DFT results

SnSSe in C2/m, sheet, 1L; GLLB-SC; calculated smallest direct gap 2.023 eV
magnesium cadmium zinc oxide (Mg₂CdZnO₄) in P3m1, (112̄0) facet, 8.4 Å slab; SCAN; electron affinity 4.08 eV
WMoSeTe₃ in P2₁/m, sheet, 2-layer-thick film; rev-vdW-DF2; ionization energy 5.16 eV
mercury zirconium sulfide (HgZrS₃) in R3̄c; PBEsol; hole mass (harmonic mean over directions) 0.427 m_e; shear modulus (Hill average) 26.73 GPa; Young's modulus (Hill average) 72.79 GPa; elastic constant C11 147.8 GPa; elastic constant C12 84.75 GPa
Pt-Ni compound PtNi₂ in I4/mmm; PBEsol; density of states within about 0.2 eV of the Fermi level 1.587 states/eV per atom; mean Fermi velocity 2.878 10⁵ m/s; spin polarisation near the Fermi level -65.47 %; largest spin moment on one atom 0.667 μB
BiSbSeTe₂ in R3m, sheet, 1L; PBE+D3(BJ) (remark: doubtful); electron affinity 4.31 eV
MoSi2-type Au₂Al; LDA; formation energy -0.38 eV per atom; vs experimental value: Au2Al (phase not stated): formation enthalpy = -25 kcal/mol, or -0.361 eV/atom (298 K)
Fe-Pt-Ni compound FePtNi₂ in Pmmm; PBE; lattice constant a 2.641 Å; lattice constant b 3.564 Å; lattice constant c 5.304 Å; density 12.25 g/cm³; mean distance to the nearest neighbour 2.536 Å; shortest distance between two atoms 2.486 Å
Sb₂O₂BrI in P4mm; PBE+D3(BJ); electron effective mass 0.36 electron masses
zincblende SiGe; GFN1-xTB (tight binding); volume 23.1 Å³ per atom
MgCd, (110) film, about 8 Å thick, with Pb for the outermost Cd; r²SCAN+D3(BJ); work function 3.90 eV
indium aluminum gallium antimonide (InAl₂GaSb₄) in Pmm2; MACE-MPA-0 (machine-learned potential); longitudinal speed of sound in a polycrystal 4.053 km/s; transverse speed of sound in a polycrystal 2.186 km/s; elastic Debye temperature 230.6 K
HfTiN2 in Pmmn, (010) surface, 8.7 Å film; r2SCAN; surface energy 1.65 J/m²
barium tantalum zirconium oxide (Ba₂TaZrO₆) in P4/mmm, neutral Ba vacancy, supercell of 30 atoms; PBEsol; mean outward shift of the defect site's first shell of neighbours 0.074 Å; largest shift of a host atom 0.138 Å
fcc Li; PBE; lattice constant a 4.326 Å; density 0.570 g/cm³; mean distance to the nearest neighbour 3.059 Å; mean distance from Li to its 12 nearest neighbours 3.059 Å; vs experimental value: a = 4.41 Å (fcc, 77 K), density = 0.5445 g/cm³ (ccp, 78 K)
ZnAl2O4 spinel in Fd-3m, Ga substituting for Zn, 25% Ga; HSE03; calculated widest gap near the Fermi level 4.586 eV; calculated gap between filled and empty levels 0.000 eV
wurtzite CdS, neutral Li interstitial defect, supercell of 36 atoms; PBE; calculated widest gap near the Fermi level 1.076 eV; calculated gap between filled and empty levels 0.000 eV; vs experimental value: undoped CdS (P63mc): band gap = 2.4 eV (bulk)
Cd4S3Se in P3m1, (11-20) surface, 10.6 Å film; HSE06@PBE; calculated band gap 2.34 eV
indium gallium telluride (InGa₅Te₆) in Cm, sheet, 1L; rev-vdW-DF2 (remark: doubtful: it includes the strain energy of another functional's geometry); formation energy -0.24 eV per atom
monoclinic TiO, (010) facet, 6.1 Å slab; LDA; surface energy 1.56 J/m²
Ni-Al compound Ni₃Al₅ in C2/m, Fe incorporated on the Ni sublattice (site 2 of 2), doped with 8.33% iron; PBEsol; lattice constant a 9.314 Å; lattice constant b 5.421 Å; lattice constant c 4.400 Å; mean distance from the doped site to its 12 nearest neighbours 2.637 Å; change in volume per atom 0.068 %
ZrTiSn2S8 in P2; MACE-MPA-0+D3(BJ) (machine-learned potential); volume 21.5 Å³ per atom
Co-Cu compound CoCu in P2/m, (001) facet, 18.2 Å slab; r2SCAN; magnetic moment 0.89 μB per atom
K in Im3̄m, (001) facet, 13.0 Å slab; r²SCAN+rVV10 (remark: doubtful: it includes the strain energy of another functional's geometry); surface energy 0.14 J/m²; vs experimental value: K (bcc, Im-3m): mean surface energy = 0.149 J/m²